Computed values

Task: estimate the hybrid DFT (HSE06) result for VMo2CrO6 (space group R3) (at 2 GPa).
Answer: density of states within about 0.2 eV of the Fermi energy 0.277 states/eV per atom

Task: estimate the DFT-PBEsol result for Al4LaW2 (space group I4/mmm).
Answer: density of states within about 0.2 eV of the Fermi energy 0.525 states/eV per atom, shear modulus (VRH average) 83.14 GPa, VRH Young's modulus 208.5 GPa, C11 245.7 GPa, C12 101.7 GPa and C13 64.72 GPa

Q: What does DFT (r2SCAN) give for InNi6Ta (space group P-6m2)?
A: The density of states within about 0.2 eV of the Fermi energy is 0.417 states/eV per atom.

Q: What does HSE03 give for AgGaTe2 (space group R3m)?
A: The density of states within about 0.2 eV of the Fermi energy is 0.141 states/eV per atom.

Task: estimate the hybrid DFT (HSE06) result for B2GaO6Sr (space group R-3) (biaxially strained by +1% in the (0001) plane).
Answer: density of states within about 0.2 eV of the Fermi energy 0.589 states/eV per atom, strain energy per atom 1.621 meV per atom and average in-plane stress (tensile positive) 2.105 GPa

Task: estimate the DFT (LDA) result for rocksalt NTi (biaxially strained by +2.4% in the (111) plane).
Answer: density of states within about 0.2 eV of the Fermi energy 0.415 states/eV per atom, average vF 6.987 10⁵ m/s, intraband plasma frequency ωp (isotropic average) 7.735 eV, intraband plasma energy for polarisation parallel to the basal plane 7.613 eV, Drude ħω_p (c-axis component) 7.973 eV and ρ × λ (directional average) 6.021 10⁻¹⁶ Ω m²
When unstrained NTi (Fm-3m) is measured, the plasma energy is 7 eV.

Task: estimate the hybrid DFT (HSE06) result for AuNbTi (space group P4/nmm) (P = 16 GPa).
Answer: density of states within about 0.2 eV of the Fermi energy 0.680 states/eV per atom

Q: What does DFT-PBEsol give for AuCuSnZr (space group F-43m)?
A: The density of states within about 0.2 eV of the Fermi energy is 0.434 states/eV per atom.

Q: What does DFT (LDA) give for HfTi2 (space group P-6m2)?
A: The density of states within about 0.2 eV of the Fermi energy is 1.160 states/eV per atom and the average vF is 2.373 10⁵ m/s.

Task: estimate the BLYP result for BaFeP2Rh (space group I-4m2) (uniaxially strained by +1% along [001]).
Answer: density of states within about 0.2 eV of the Fermi energy 0.436 states/eV per atom

Q: What does DFT (r2SCAN) give for CrRh3 (space group P63/mmc)?
A: The density of states within about 0.2 eV of the Fermi energy is 1.076 states/eV per atom, the spin polarisation near the Fermi level is 26.39 % and the largest single-site spin moment (m_max) is 2.767 Bohr magnetons.

Task: estimate the DFT (r2SCAN) result for Au (space group Fm-3m).
Answer: density of states within about 0.2 eV of the Fermi energy 0.270 states/eV per atom, average vF 14.27 10⁵ m/s, intraband plasma frequency ωp (isotropic average) 9.152 eV and ρ × λ (directional average) 8.495 10⁻¹⁶ Ω m²
Experimentally, Au (Fm-3m) has a plasma energy of 9 eV.